## Hg impurity in Cu at T = 700 K
DFT (r2SCAN) results
Gibbs free energy of grain boundary segregation: -0.511 eV
E_seg,min: -0.887 eV
lattice volume expansion per solute atom: 9.76 Å3

## film of P-4m2 InGaSb2 (100) [zincblende (110)] on Pnma La2TiO5 (001)
r2SCAN+rVV10 with HSE06 band edges results
valence band offset Ev(InGaSb2) − Ev(La2TiO5): 3.01 eV
conduction band offset Ec(InGaSb2) − Ec(La2TiO5): -1.97 eV